Task: estimate the r2SCAN result for LiYAs2 (No. 11) (without spin polarization).
Answer: formation enthalpy -1.16 eV/atom

Q: What does r2SCAN give for Sr4CaCu2Hg (No. 140)?
A: The formation enthalpy is -0.17 eV/atom.